DFT results

crystal	symmetry	functional	theoretical smallest direct gap [eV]
AuAsP₂O₇	#5	PBEsol0	4.819